{"formula": "hexagonal Ba₂PdAuP₂", "sg": "P-6m2", "case": "at 2 GPa", "xc": "r2SCAN", "frequency of the lowest Γ-point optical mode (negative values denote imaginary frequencies) [cm^-1]": 64.76}